MgCdSe2 (space group I-42d, tetragonal) by MACE-MPA-0 (machine-learned potential) => cell volume per atom 29 Å³/atom
Ti3CoSi8 (space group Pm-3m), on the lattice of CoNi3Si8 by PBE => mean density of states in a window of roughly ±0.4 eV centred on EF 0.572 states/eV per atom
ZrTa2IrSi4 (space group Pm, monoclinic) by PBEsol => E_f -0.5 eV per atom
zinc-blende ZnS (space group F-43m, cubic), -1% [110] uniaxial strain by PBE => calculated smallest direct gap 1.994 eV; vs experiment: unstrained ZnS (sphalerite, F-43m): band gap = 3.6 eV
FeNiB2 (space group Amm2, orthorhombic) by PBEsol => largest Ni–ligand distance in the first coordination shell 2.132 angstrom
Li3LaBi2 (space group P-3m1, trigonal), (0001) biaxial strain, ε = -1% by RPBE => energy difference ΔE with respect to the unstrained lattice 1.274 meV/atom, direction-averaged in-plane stress σip (positive for tension) -0.819 GPa
VPd2Te4Se2 (space group P3m1, trigonal) by PBE+D3(BJ) => total magnetic moment per atom 0.2 Bohr magnetons per atom
Cd4Se3Te (space group Cm, monoclinic) by LDA => cell volume per atom 29 Å³/atom
SnGe2SiO8 (space group C2/m, monoclinic) by LDA => minimum optical phonon frequency ω_min at the Γ point (imaginary modes negative) 158.1 1/cm
La2CdPb (space group Amm2) by PET-OMAD-S (machine-learned potential) => minimum optical phonon frequency ω_min at the Γ point (imaginary modes negative) 46.25 1/cm
YBaPI2 (space group P-6m2, hexagonal), under 6 GPa by r2SCAN+rVV10 => harmonic average of the effective mass of holes over crystal directions 0.231 m0
Sr2TiRuO6 (space group P4/mmm, tetragonal) by SevenNet-0 (machine-learned potential) => cell volume per atom 12 Å³/atom
strontium subnitride (space group R-3m, rhombohedral), -0.5% [0001] uniaxial strain by PBEsol => mean density of states in a window of roughly ±0.2 eV centred on EF 0.332 states/eV per atom, mean Fermi speed 4.541 10⁵ m/s, energy difference ΔE with respect to the unstrained lattice 0.129 meV/atom, applied uniaxial stress (σ > 0 for tension) -0.227 GPa
K2PtF4 (space group I4/mmm, tetragonal) by SCAN (remark: doubtful) => mean density of states in a window of roughly ±0.2 eV centred on EF 0.153 states/eV per atom
WMo3SSe7, sheet, +2% in-plane biaxial strain by HSE06@PBE => calculated smallest direct gap 1.797 eV
Hf4PtMg (space group C2/m, monoclinic) by SevenNet-l3i5 (machine-learned potential) => bulk modulus 111 GPa